Computed values

RPBE//rev-vdW-DF2 gives an adlayer of RuCp on Ru(0001) (1.59 nm² cell) (remark: not checked against measurements; a forced packing, past saturation) a mean formation energy per adsorbate (5.0 per nm², against Ru(s), CH4(g) and H2(g)) of 7.64 eV.
optB88-vdW//rev-vdW-DF2 gives an atomic N adlayer on Si-terminated hexagonal MoSi₂(101̄1) (1.07 nm² cell) (remark: not checked against measurements; the surface itself rearranges; a forced packing, past saturation) a mean formation energy per adsorbate (15.0 per nm², against N2(g)) of -0.76 eV.
optB88-vdW//rev-vdW-DF2 gives homoatomic Rh adatoms on the rhodium (211) surface (1.07 nm² cell) (remark: not checked against measurements) a mean formation energy per adsorbate (0.9 per nm², against Rh(s)) of 0.38 eV, a mean formation energy per adsorbate (5.6 per nm², against Rh(s)) of 0.02 eV, a mean formation energy per adsorbate (11.2 per nm², against Rh(s)) of 0.02 eV and a mean formation energy per adsorbate (16.9 per nm², against Rh(s)) of 0.02 eV.
rev-vdW-DF2 gives an adlayer of atomic Ti on Si-terminated C49-TiSi2(021) (axes a < c < b) (1.36 nm² cell) (remark: not checked against measurements; lies above a mixture of thinner and denser layers in rev-vdW-DF2; the program warned about an electronic state) a mean formation energy per adsorbate (11.1 per nm², against Ti(s)) of -0.05 eV, a mean formation energy per adsorbate (12.5 per nm², against Ti(s)) of -0.04 eV and a mean formation energy per adsorbate (14.7 per nm², against Ti(s)) of -0.07 eV.